Q: What does VASP (PBE) and PyCCE give for NV⁻ in diamond with back Si+Si+Si at (+2, +2, 0)% strain, 2.4% ¹³C and 4.7% ²⁹Si?
A: The contact coupling a of ¹³C at C1 is 84.6 MHz, the nuclear memories per centre is 0.731, the Ramsey time T2* is 1.28 µs and the Hahn-echo time T2 is 0.437 ms.

Q: What does VASP (PBE) and PyCCE give for VV⁰ in 3C-SiC, 1.1% ¹³C and 4.7% ²⁹Si?
A: The contact coupling a of ¹³C at C1 is 48.0 MHz, the nuclear memories per centre is 0.663 and the Ramsey time T2* is 2.27 µs.

Task: estimate the VASP (PBE) and PyCCE result for the singly negative NV centre in zinc-blende SiC with a lattice strain of (+2, +2, +2)% and a nuclear spin bath of 2.7% ¹³C and 7% ²⁹Si.
Answer: contact coupling a of ¹³C at C1 34.2 MHz, nuclear memories per centre 0.956, Ramsey time T2* 1.54 µs and Hahn-echo time T2 1.02 ms